Calculated properties

formula, space group, system, theory, result
monoclinic Nb₂Sb₄O₁₅, P2₁, -, "an optimally tuned hybrid (PBE-based, with a spin-orbit correction)", excess of the minimum direct energy gap over Eg as predicted by the optimally tuned hybrid 0.00 eV
orthorhombic K₃Au₅In intermetallic, Imma, (141) surface, r2SCAN, surface energy 0.50 J/m^2